DFT results

DFT-HSE06 run on threefold-coordinated Si atom (two Si neighbors, one O neighbor, one dangling bond) near the substrate interface in Si(001)/SiO₂/HfO₂ model 2, 0.6 Å deep in Si, interface 1, top SiO₂/Si(001) interface (remark: one site in one model; this method failed its lab check) finished: spacing of the (q/q−1) and (q+1/q) charge transition levels, U_eff = ε(q/q−1) − ε(q+1/q), at q = 0 = 0.85 eV
HSE06 (relaxed in HSE06) run on N on O's site in amorphous In-Ga-Zn oxide (In:Ga:Zn = 3:1:1), at an O site originally bonded to In at 2.12 Å, In at 2.24 Å, In at 2.34 Å, In at 2.37 Å (remark: a learned potential made the glass; not checked against measurements, and a related check on crystals missed; one site in one model; includes a lasting rearrangement of the glass) finished: effective electron–electron correlation energy U = -0.80 eV